Within optB88-vdW//rev-vdW-DF2, the reaction CHCF2* → CCF2* + H* on Rh(100) (remark: the same calculation in rev-vdW-DF2 missed its lab check) is found to have an Ea from the adsorbed reactant of 0.49 eV. Within r2SCAN+rVV10//rev-vdW-DF2, O2* dissociation to 2 O* on Ru(10-15) + 1.2 dmbd/nm² (1.69 nm² cell, dmbd: 2,3-dimethylbutadiene) (remark: the same calculation in rev-vdW-DF2 missed its lab check on clean surfaces' barriers; an adsorbed state may be short-lived; it may split as it lands) is found to have an Ea from the adsorbed reactant of 0.04 eV. HCOOH(ads) → HCOO(ads) + H(ads) on Ir(111) at a CO precoverage of 3.9 nm⁻² (1.03 nm² cell) was studied in RPBE//rev-vdW-DF2 (remark: the reactant is unbound in this method, so this means little), where its Ea from the adsorbed reactant equals 0.52 eV. the formation of HCO* and OH* from HCOOH* on molybdenum (110) precovered with CH2CHCHCH2 at an areal density of 1.8 × 10¹⁴ cm⁻² (1.12 nm² cell) was studied in r2SCAN+rVV10//rev-vdW-DF2 (remark: the same calculation in rev-vdW-DF2 missed its lab check on clean surfaces' barriers; the layer has a lower arrangement that the search missed), where its Ea from the adsorbed reactant equals 0.22 eV, its transition-state energy relative to the separately adsorbed products equals 1.91 eV and its difference in gas-referenced transition-state energy between the covered and clean surfaces (covered − clean) equals 0.01 eV.